| compound | symmetry | functional | mean plasma frequency [eV] |
|---|---|---|---|
| Hf$_{2}$Sn | Pnma | r²SCAN, from the Fermi surface | 2.20 |
| Ti$_{5}$CuSb$_{3}$ | P6$_{3}$/mcm | r²SCAN, from the Fermi surface | 2.54 |
| CaAgSn | Pnma | r²SCAN, from the Fermi surface | 3.74 |
| L12 Pt$_{3}$Ag | Pm$\bar{3}$m | r²SCAN, from the Fermi surface | 6.48 |
| KPb$_{4}$S$_{5}$ | C2/m | r²SCAN+rVV10, from the Fermi surface | 1.90 |
| SrPtIn$_{2}$ | Cmcm | r²SCAN, from the Fermi surface | 4.22 |
| Hf$_{4}$C$_{3}$ | C2/m | r²SCAN, from the Fermi surface | 3.51 |
| Ti$_{2}$ON | R$\bar{3}$m | r²SCAN, from the Fermi surface | 6.02 |
| Sc$_{2}$HfSe$_{4}$ | Cmmm | r²SCAN+rVV10, from the Fermi surface | 3.83 |
| Y5SbTe4 | I4/mmm | r²SCAN+rVV10, from the Fermi surface | 3.69 |
| Zr$_{4}$NbC$_{5}$ | I4/mmm | r²SCAN, from the Fermi surface | 4.28 |
| GaZr$_{4}$Se$_{8}$ | R$\bar{3}$m | r²SCAN+rVV10, from the Fermi surface | 2.11 |